Calculated properties

Within r2SCAN on HSE06 geometries, the vacancy–vacancy complex (V$_{O}$–V$_{O}$) in hexagonal La$_2$O$_3$ (P$\bar{3}$m1, #164) (charge -3, spin 3/2, on the O site with 4 La at a mean 2.39 Å and the O site with 4 La at a mean 2.39 Å, about C2h symmetry, nucleus: O with 4 La at 2.31 to 2.42 Å, 2.4 Å from the atom with the most spin, mean of 4 alike) (remark: the ground state is unsure) is found to have a nuclear quadrupole coupling constant of ¹⁷O of 1.09 MHz and a N↑ − N↓ in the atom's Voronoi cell of 0.129 electrons. Cu on Zn's site next to N on O's site in wurtzite ZnO (P63mc) (charge +2, spin 1, about Cs symmetry, nucleus: O with 1 N at 1.36 Å and 2 Zn at 2.11 Å, 1.36 Å from the atom with the most spin) was studied in r2SCAN on HSE06 geometries, where its nuclear quadrupole coupling constant of ¹⁷O equals -10.6 MHz and its N↑ − N↓ in the atom's Voronoi cell equals 0.239 electrons. Within r2SCAN on HSE06 geometries, the hydrogen–boron complex (H$_{i}$–B$_{Si}$) in α-quartz SiO$_2$ (P3$_2$21, #154) (charge -1, spin 1/2, about C1 symmetry, nucleus: O with 2 Si at 1.60 to 1.61 Å, 2.38 Å from the atom with the most spin) (remark: this charge is never the stable one) is found to have a nuclear quadrupole coupling constant of ¹⁷O of -5.36 MHz and a N↑ − N↓ in the atom's Voronoi cell of 0.022 electrons. Within r2SCAN on HSE06 geometries, an interstitial cobalt atom (Co$_{i}$) in monoclinic HfO$_2$ (P2$_1$/c, #14) (charge +1, spin 1, about Ci symmetry, nucleus: O with 4 Hf at 2.16 to 2.26 Å, 3.1 Å from the atom with the most spin, mean of 2 alike) is found to have a nuclear quadrupole coupling constant of ¹⁷O of -0.56 MHz and a N↑ − N↓ in the atom's Voronoi cell of -0.003 electrons. The oxygen vacancy (V$_{O}$) in rutile TiO$_2$ (charge +1, spin 1/2, about Cs symmetry, nucleus: O with 3 Ti at 1.87 to 2.00 Å, 2.0 Å from the atom with the most spin) was studied in r2SCAN on HSE06 geometries (remark: the defect's images may have set the spin's place; its structure isn't quite that of the measured centre; the sign means little, as η is near 1), where its nuclear quadrupole coupling constant of ¹⁷O equals -1.19 MHz. Within r2SCAN on HSE06 geometries, nitrogen at the oxygen position (N$_{O}$) in cubic Y$_2$O$_3$ (Ia$\bar{3}$, #206) (charge +2, spin 1/2, about C1 symmetry, nucleus: O with 4 Y at 2.19 to 2.35 Å, 4.61 Å from the atom with the most spin) is found to have a nuclear quadrupole coupling constant of ¹⁷O of -0.96 MHz and a N↑ − N↓ in the atom's Voronoi cell of 0.009 electrons. Within r2SCAN on HSE06 geometries, the fluorine–fluorine complex (F$_{i}$–F$_{i}$) in InGaZnO$_4$ (P2/m, #10) (Ga and Zn ordered in rows, charge -1, spin 1/2, about Cs symmetry, nucleus: O with 1 Ga at 1.97 Å and 3 In at 2.15 to 2.24 Å, 2.48 Å from the atom with the most spin, mean of 2 alike) (remark: this charge is never the stable one) is found to have a nuclear quadrupole coupling constant of ¹⁷O of -1.15 MHz and a N↑ − N↓ in the atom's Voronoi cell of 0.044 electrons. Within r2SCAN on HSE06 geometries, the hydrogen–silicon complex (H$_{i}$–Si$_{Al}$) in alpha-Al$_2$O$_3$ (charge +1, spin 1/2, about C1 symmetry, nucleus: O with 4 Al at 1.87 to 1.97 Å and 1 H at 2.01 Å, 2.01 Å from the atom with the most spin) (remark: this charge is never the stable one) is found to have a nuclear quadrupole coupling constant of ¹⁷O of 1.95 MHz and a N↑ − N↓ in the atom's Voronoi cell of 0.056 electrons. Within DFT-HSE06, the oxygen vacancy (V$_{O}$) in c-In$_2$O$_3$ (charge +1, spin 1/2, about C1 symmetry, nucleus: O with 4 In at 2.15 to 2.28 Å, 2.15 Å from the atom with the most spin) (remark: probably depends on the cell's size; the sign means little, as η is near 1) is found to have a nuclear quadrupole coupling constant of ¹⁷O of -1.45 MHz and a η$_Q$ of 0.91. Within r2SCAN on HSE06 geometries, aluminum at the zirconium position (Al$_{Zr}$) in m-ZrO$_2$ (charge 0, spin 1/2, about C1 symmetry, nucleus: O with 1 Al at 2.11 Å and 2 Zr at 2.32 to 2.34 Å, with the most spin) (remark: a lower, rearranged state exists) is found to have a nuclear quadrupole coupling constant of ¹⁷O of -13.3 MHz and a N↑ − N↓ in the atom's Voronoi cell of 0.814 electrons. The vacancy–vacancy complex (V$_{O}$–V$_{Mg}$) in MgO (charge -1, spin 1/2, about C4v symmetry, nucleus: O with 6 Mg at 2.09 to 2.11 Å, 4.67 Å from the atom with the most spin, mean of 4 alike) was studied in r2SCAN on HSE06 geometries, where its nuclear quadrupole coupling constant of ¹⁷O equals -0.04 MHz and its N↑ − N↓ in the atom's Voronoi cell equals 0.001 electrons. Within r2SCAN on HSE06 geometries, nitrogen at the oxygen position (N$_{O}$) in quartz-type GeO$_2$ (charge 0, spin 1/2, about C1 symmetry, nucleus: O with 2 Ge at 1.74 to 1.75 Å, 2.98 Å from the atom with the most spin) is found to have a nuclear quadrupole coupling constant of ¹⁷O of -7.31 MHz and a N↑ − N↓ in the atom's Voronoi cell of 0.019 electrons.